Computed values

- the aqueous cleavage of the Sc-N bond of ScCl2(H2O)-NHSc(OH)2(H2O) (a cluster model of ScN) by water, 3 further explicit waters, in pure water, hydrolysis: ωB97M-V/SMD//B3LYP-D4 (remark: this method missed its lab check; includes the metal's uptake of water; the metal may hold too few waters; forms with a further bridge, which can be much lower, were left out) relative electronic energy of the pre-reactive complex (separated reactants set to zero) -165.3 kJ mol⁻¹, electronic energy of the transition state relative to the separated reactants (Sc-N breaks and H transfer) -94.0 kJ/mol, electronic energy of the product complex relative to the isolated reactants -212.4 kJ mol⁻¹
- the aqueous cleavage of the Si-O bond of Si(CH3)(OH)2-OSiH3 (a cluster model of a low-k organosilicate) by water, no further explicit waters, etchant at 1 mol/L, associative path: ωB97M-V/SMD//B3LYP-D4 (remark: this method missed its lab check) relative electronic energy of the pre-reactive complex (separated reactants set to zero) -19.8 kJ mol⁻¹, ΔE‡_el (separated reactants → TS1, Si-O bond formation) 80.8 kJ mol⁻¹, Eel(adduct intermediate) − Eel(separated reactants) 77.2 kJ mol⁻¹, electronic energy of TS2 (Si-O bond cleavage and H transfer) relative to the separated reactants 116.9 kJ mol⁻¹, electronic energy of the product complex relative to the isolated reactants -1.7 kJ mol⁻¹